Simulation summary

Task: estimate the DFT (r2SCAN) result for PbSn7 in #215.
Answer: calculated density 5.96 g/cm^3, formation energy with respect to competing phases 36 meV atom⁻¹, atomisation energy per atom 3.17 eV atom⁻¹ and density of states at the Fermi energy 0.05 per eV per atom

Task: estimate the learned potential, on a structure that it relaxed and DFT didn't result for the (110) facet of half-Heusler MnNiSb in #216 (slab: large).
Answer: E_ads(H) from an ML potential on its own relaxed geometry without DFT relaxation -0.49 eV, CO adsorption energy from a machine learning potential (structure relaxed with that potential, not DFT) -1.49 eV and adsorption energy difference (H minus CO) from a machine-learning interatomic potential at its own optimized geometry without DFT reoptimization 1.00 eV